[r2SCAN meta-GGA] Al1 Hf1 N1 Ti2 (Cmcm), (010)-oriented surface (remark: on (010), with the saddle 0.97 eV below the gas): Ea(H2O(g) dissociative adsorption, r2SCAN) = 0.00 eV
[r2SCAN meta-GGA] Ni4 Pt5 (I4/mmm), (301)-oriented surface (remark: on (301), with the saddle 0.05 eV below the gas): Ea(H2O(g) dissociative adsorption, r2SCAN) = 0.00 eV
[r2SCAN meta-GGA] Ta3Re (Fm-3m), (110) surface (remark: on (110), with the saddle 0.54 eV below the gas): Ea(H2O(g) dissociative adsorption, r2SCAN) = 0.00 eV
[r2SCAN meta-GGA] Ca1 Cu2 Zn3 (P6/mmm), (0001)-oriented surface (remark: on the CaCu2 side of (0001), with the saddle 0.14 eV below the gas): Ea(H2O(g) dissociative adsorption, r2SCAN) = 0.00 eV
[r2SCAN meta-GGA] Ba2 In1 Rh2 (C2/c), (11-1)-oriented surface (remark: on (11−1), with the saddle 0.85 eV below the gas): Ea(H2O(g) dissociative adsorption, r2SCAN) = 0.00 eV
[r2SCAN meta-GGA] La1 Ni4 Pt1 (F-43m), (100)-oriented surface (remark: on (100), with the saddle 0.77 eV below the gas): Ea(H2O(g) dissociative adsorption, r2SCAN) = 0.00 eV
[r2SCAN meta-GGA] Np1 Ru3 Y2 (P63/mmc), (10-12)-oriented surface (remark: on (10−12), with the saddle 0.79 eV below the gas): Ea(H2O(g) dissociative adsorption, r2SCAN) = 0.00 eV
[r2SCAN meta-GGA] Ga1 Mn3 V2 (P-3m1), (11-20)-oriented surface (remark: on (11−20), with the saddle 0.32 eV below the gas): Ea(H2O(g) dissociative adsorption, r2SCAN) = 0.00 eV
[r2SCAN meta-GGA] N1 Si2 Ta3 (P4132), (221)-oriented surface (remark: on the SiN side of (221), with the saddle 0.84 eV below the gas): Ea(H2O(g) dissociative adsorption, r2SCAN) = 0.00 eV
[r2SCAN meta-GGA] Hf4TiN4 (I4/m), (001) surface (remark: on (001), with the saddle 0.20 eV below the gas): Ea(H2O(g) dissociative adsorption, r2SCAN) = 0.00 eV
[r2SCAN meta-GGA] Zr6N (P-3m1), (0001) surface (remark: on the first side of (0001), with the saddle 0.84 eV below the gas): Ea(H2O(g) dissociative adsorption, r2SCAN) = 0.00 eV
[r2SCAN meta-GGA] B1 Co1 Fe1 (Fmmm), (131)-oriented surface (remark: on (131), O next to Co and Fe, H to B, Co and Fe): Ea(H2O(g) dissociative adsorption, r2SCAN) = 0.17 eV, r2SCAN activation energy for dissociation of adsorbed H2O = 0.81 eV, energy of the H2O dissociation transition state with the r2SCAN functional = 0.17 eV, DFT-r2SCAN energy of side-by-side H2O dissociation products = -0.91 eV
[r2SCAN meta-GGA] Nd3 Pd5 Sn5 (C2/m), (313)-oriented surface (remark: on (313), with the saddle 0.27 eV below the gas): Ea(H2O(g) dissociative adsorption, r2SCAN) = 0.00 eV
[r2SCAN meta-GGA] N1 Ta1 Ti1 (P4/nmm), (001)-oriented surface (remark: on (001), with the saddle 0.07 eV below the gas): Ea(H2O(g) dissociative adsorption, r2SCAN) = 0.00 eV
[r2SCAN meta-GGA] ThRu3B2 (P6/mmm), (11-21) surface (remark: on (11−21), with the saddle 0.67 eV below the gas): Ea(H2O(g) dissociative adsorption, r2SCAN) = 0.00 eV
[r2SCAN meta-GGA] C3 Nb2 Zr2 (C2/m), (001)-oriented surface (remark: on (001), with the saddle 0.87 eV below the gas): Ea(H2O(g) dissociative adsorption, r2SCAN) = 0.00 eV
[r2SCAN meta-GGA] Ga9 Li3 Zn2 (Immm), (013)-oriented surface (remark: on (013), with the saddle 0.36 eV below the gas): Ea(H2O(g) dissociative adsorption, r2SCAN) = 0.00 eV
[r2SCAN meta-GGA] Nb1 Re1 Ta2 (Fm-3m), (110)-oriented surface (remark: on (110), with the saddle 0.51 eV below the gas): Ea(H2O(g) dissociative adsorption, r2SCAN) = 0.00 eV
[r2SCAN meta-GGA] N3 Sc2 Zr1 (Immm), (103)-oriented surface (remark: on (103), with the saddle 0.58 eV below the gas): Ea(H2O(g) dissociative adsorption, r2SCAN) = 0.00 eV
[r2SCAN meta-GGA] C40 NbSi2 (P6222), (11-21)-oriented surface (remark: on (11−21), with the saddle 0.27 eV below the gas): Ea(H2O(g) dissociative adsorption, r2SCAN) = 0.00 eV
[r2SCAN meta-GGA] eta-phase (Nb3Ni2Si), (110)-oriented surface (remark: on the Ni side of (110)): Ea(H2O(g) dissociative adsorption, r2SCAN) = 0.00 eV
[r2SCAN meta-GGA] Mg1 Zn4 Zr3 (I4/mmm), (100)-oriented surface (remark: on (100), with the saddle 0.49 eV below the gas): Ea(H2O(g) dissociative adsorption, r2SCAN) = 0.00 eV
[r2SCAN meta-GGA] C1 Ga4 N3 Ti8 (P-3m1), (10-10)-oriented surface (remark: on (10−10), with the saddle 0.55 eV below the gas): Ea(H2O(g) dissociative adsorption, r2SCAN) = 0.00 eV
[r2SCAN meta-GGA] Rh4 Sb1 Sn1 (Pmc21), (102)-oriented surface (remark: on the Rh2Sn side of (102), next to Rh): Ea(H2O(g) dissociative adsorption, r2SCAN) = 0.36 eV, r2SCAN activation energy for dissociation of adsorbed H2O = 0.92 eV, energy of the H2O dissociation transition state with the r2SCAN functional = 0.364 eV, DFT-r2SCAN energy of side-by-side H2O dissociation products = -0.48 eV
[r2SCAN meta-GGA] Co1 Ga5 Y1 (P4/mmm), (001)-oriented surface (remark: on the YGa side of (001), with the saddle 0.13 eV below the gas): Ea(H2O(g) dissociative adsorption, r2SCAN) = 0.00 eV
[r2SCAN meta-GGA] Ca1 Rh3 Zr2 (P4/mmm), (001)-oriented surface (remark: on (001), with the saddle 0.38 eV below the gas): Ea(H2O(g) dissociative adsorption, r2SCAN) = 0.00 eV
[r2SCAN meta-GGA] Ga1 Sb2 Ti5 (I4/mcm), (101)-oriented surface (remark: on (101), with the saddle 1.08 eV below the gas): Ea(H2O(g) dissociative adsorption, r2SCAN) = 0.00 eV
[r2SCAN meta-GGA] Zr3C2N (P-3m1), (10-12) surface (remark: on (10−12), with the saddle 0.52 eV below the gas): Ea(H2O(g) dissociative adsorption, r2SCAN) = 0.00 eV
[r2SCAN meta-GGA] Na3 Sb3 Sn1 (P21/c), (010)-oriented surface (remark: on (010), with the saddle 0.03 eV below the gas): Ea(H2O(g) dissociative adsorption, r2SCAN) = 0.00 eV
[r2SCAN meta-GGA] stannite Cu2HgSiTe4 (I-42m), (001)-oriented surface (remark: on (001), O next to Cu, H to Te): Ea(H2O(g) dissociative adsorption, r2SCAN) = 1.32 eV, energy of the H2O dissociation transition state with the r2SCAN functional = 1.318 eV
[r2SCAN meta-GGA] Ga1 Sn1 Y2 (P21/m), (10-1)-oriented surface (remark: on (10−1), with the saddle 0.45 eV below the gas): Ea(H2O(g) dissociative adsorption, r2SCAN) = 0.00 eV
[r2SCAN meta-GGA] Ir3 La2 Pb5 (Ibam), (101)-oriented surface (remark: on (101), with the saddle 0.20 eV below the gas): Ea(H2O(g) dissociative adsorption, r2SCAN) = 0.00 eV